Simulation summary

compound  space group  system  method  remark  result
Y2Mo4O15 (yttrium molybdenum oxide)  P2_1/c, No. 14  Mo-site Co (Co_Mo), site 4e at 0.12 0.1 0.16  r2SCAN with HSE06 band edges  -  ZPL of the conduction-band-to-defect transition (initial charge state 0) 2.70 eV; relaxation energy E_rel (electron capture, initial charge 0) 0.98 eV; mean phonon energy ħω for electron capture at q = 0 77 meV; lower-bound Huang-Rhys factor for capture of an electron by the defect with charge 0 12.6; classical nonradiative multiphonon (NMP) barrier for electron capture in charge state 0 0.77 eV; emission peak energy for radiative electron capture in charge state 0 1.73 eV
brownmillerite C2A  -  -  DFT (r2SCAN)  -  volume per atom 11 Å^3/atom
AgIn5Se8 (silver indium selenide)  P-42m, No. 111  interstitial H atom (H_i)  r2SCAN+rVV10 with HSE06 band edges  -  (1+/0) thermodynamic transition level above the valence band edge 1.17 eV; (1+/0) thermodynamic transition level below the conduction band edge 0.02 eV
LiCa3OsO6 (lithium calcium osmium oxide)  R-3c, No. 167  (10-11) facet, terminated by a half layer of LiCa, with O beneath, from the bulk band edges  hybrid DFT (HSE06)  -  electron affinity χ 2.1 eV
Cu4SnP10 (copper tin phosphide)  R3m, No. 160  P-site Se (Se_P), site 9b at 0.16 0.84 0.83, in the growth that favours it most  r2SCAN with HSE06 band edges  -  formation energy (charge +1, Fermi level at VBM) 0.24 eV; formation energy (charge 0, Fermi level at VBM) 1.27 eV
rutile TiO2  P42/mnm  Ga on Ti's site next to Mg on Ti's site  hybrid DFT (HSE06)  sensitive to the host's soft mode; the host may rearrange around Ga_Ti–Mg_Ti(+2)  metastable (2+/1+) thermodynamic transition level above the valence band edge 0.40 eV; metastable (2+/1+) thermodynamic transition level below the conduction band edge 2.99 eV
hcp rhenium (10-10)  -  Re-terminated, with Re beneath  DFT (r2SCAN)  -  surface relaxation Δz of the outer Re atoms (relative to the slab center, outward positive) -0.13 Å
monoclinic ZrO2  P21/c  F on O's site, site 4e at 0.43 0.17 0.66, in the growth that favours it most  r2SCAN with HSE06 band edges  further charges may be stable  formation energy (charge +1, Fermi level at VBM) -4.31 eV; formation energy (charge 0, Fermi level at VBM) 0.49 eV